Simulation summary

We ran PET-OMAD-S (machine-learned potential) on ordered Hf₀.₄Zr₀.₆N (R-3m) and found that its c44 is 188.8 GPa, its Voigt-Reuss-Hill Poisson ratio ν_VRH is 0.261, its isotropic aggregate VP is 6.659 km s⁻¹, its S-wave velocity of the polycrystalline material is 3.788 km s⁻¹ and its θD from the mean sound velocity is 553.7 K.
When ordered GaTe₀.₅Se₀.₂₅S₀.₂₅ (Pm) is calculated with r2SCAN+D3(BJ), the theoretical band-gap energy is 1.11 eV.
We ran rSCAN on Ni6In2BiSb (Pmm2) (-1% biaxial strain in the (100) plane) and found that its D(E) averaged from about 0.2 eV below to about 0.2 eV above EF is 0.542 states/eV per atom.
We ran GGA-PBEsol on FeNiTe₂ (P-3m1) and found that its D(E) averaged from about 0.2 eV below to about 0.2 eV above EF is 0.943 states/eV per atom and its mean carrier speed at the Fermi energy is 3.016 10⁵ m/s.